Calculated properties

TmTh2Pt2AgSn3 in P3m1, carriers: holes by a model fitted to full electron-phonon transport (PBEsol, on bands fitted to HSE06's) → maximum p-type power factor 36 μW/(cm K²)